Calculated properties

When thermal ALD of Ru on Ru(10-11) from Ru(acac)3, then B2H6 (doses: 10 Pa for 2 s then 100 Pa for 10 s, with 5 s purges, acac: acetylacetonate) is calculated with a mean-field microkinetic model on r2SCAN+rVV10//rev-vdW-DF2 (worse than guessing on published processes) (remark: this model missed its lab check; the precursor already loosens a ligand as it lands; the model has no sink for the precursor's carbon, so any that stays limits growth; no growth of Ru, with solid B2O3 favoured; that may be false, as this functional puts deposition too far uphill), the net growth per cycle (GPC) of Ru at 100 °C is 0.00 atoms/nm².